First-principles data

At the BEEF-vdW level, Cd2 Cu1 In1 Se4 [Cm] (biaxially strained by +2% in the (010) plane) (remark: without LO-TO splitting) shows a top zone-centre optical mode of 184 cm-1.